First-principles data

With TM, we obtain for a Se_Cl center (site 2 of 2) in thallium cadmium trichloride in Imma, #74 (site fraction 1/18) a total spin magnetic moment of the cell of 1.004 μ_B and a largest on-site spin moment of 0.459 μ_B.

With mBEEF, we obtain for a neutral V_Sc center (site 1 of 2) in discandium trisulfide in C2/c, #15 (supercell of 30 atoms) a total spin magnetic moment of the cell of 2.936 μ_B and a largest on-site spin moment of 0.335 μ_B.

Calculations on a Ti_Sc center in scandium orthoaluminate perovskite in Pnma, #62 (site fraction 1/8) with DFT (PBEsol) yield a total spin magnetic moment of the cell of 1 μ_B and a largest on-site spin moment of 0.753 μ_B.

With r2SCAN+D3(BJ)-ATM, we obtain for a neutral Cd vacancy (site 1 of 7) in Cd7S2Te5 in R3m (42-atom cell) (remark: doubtful) a total spin magnetic moment of the cell of 0.263 μ_B and a largest on-site spin moment of 0.086 μ_B.

Calculations on a neutral Ga vacancy (site 4 of 5) in In2Ga5Sb7 in R3m (42-atom cell) with r2SCAN meta-GGA (remark: doubtful: the moment doesn't fit the electron count, so bands are partly filled on this k-mesh) yield a total spin magnetic moment of the cell of 0.685 μ_B and a largest on-site spin moment of 0.112 μ_B.

With DFT (PBEsol), we obtain for Co substituting for Ru (next to 5 As and 1 P) in Ru2As3P in Pm (1 in 8) (remark: doubtful: the moment doesn't fit the electron count, so bands are partly filled on this k-mesh) a total spin magnetic moment of the cell of 0.851 μ_B and a largest on-site spin moment of 0.551 μ_B.

With r2SCAN meta-GGA, we obtain for a Te_Br center in cesium vanadium bromide (Cs2VBr6) in Fm-3m, #225 (site fraction 1/24) a total spin magnetic moment of the cell of 3 μ_B.

With r2SCAN meta-GGA, we obtain for Zn substituting for Ga in InGaWO6 in P-421m (1 in 4) (remark: doubtful) a total spin magnetic moment of the cell of 0.252 μ_B and a largest on-site spin moment of 0.028 μ_B.

Calculations on a Pt_Ti center in titanium ruthenium oxide (TiRuO3) in P21/m, #11 (site fraction 1/8) with TASK yield a total spin magnetic moment of the cell of 2 μ_B and a largest on-site spin moment of 1.006 μ_B.

With r2SCAN+D4, we obtain for Na substituting for Ca in Cs2Ca2PAs in P4mm (1 in 8) a total spin magnetic moment of the cell of 1 μ_B and a largest on-site spin moment of 0.160 μ_B.

With DFT-LDA, we obtain for a Bi_Te center (site 1 of 2) in Ag2In2SeTe3 in C2, #5 (site fraction 1/12) a total spin magnetic moment of the cell of 0.965 μ_B and a largest on-site spin moment of 0.473 μ_B.

With TASK, we obtain for a neutral V_Sn center in barium aluminum tin hydride (BaAlSnH) in P3m1, #156 (supercell of 36 atoms) (remark: doubtful) a total spin magnetic moment of the cell of 0.500 μ_B and a largest on-site spin moment of 0.031 μ_B.

Calculations on Ni substituting for Zn in La2FeZnC in P4/mmm (1 in 6) with DFT (PBEsol) (remark: doubtful) yield a total spin magnetic moment of the cell of 0.300 μ_B.

Calculations on a neutral V_Au center in titanium gold nitride (Ti3AuN) in Pm-3m, #221 (supercell of 35 atoms) with HSE06 hybrid DFT yield a total spin magnetic moment of the cell of 5.222 μ_B and a largest on-site spin moment of 0.620 μ_B.

Calculations on N substituting for O (site 4 of 8) in CdZnGeO4 in Cm (4.17% N) with AM05 yield a total spin magnetic moment of the cell of 1 μ_B and a largest on-site spin moment of 0.566 μ_B.

With r2SCAN meta-GGA, we obtain for Mn substituting for Pb in rock-salt PbTe in Fm-3m (1 in 16) a total spin magnetic moment of the cell of 5 μ_B and a largest on-site spin moment of 4.671 μ_B.